DFT results

- BaCu4S4 (space group I4/m, tetragonal), (100) surface plane: r²SCAN surface energy 0.48 J/m2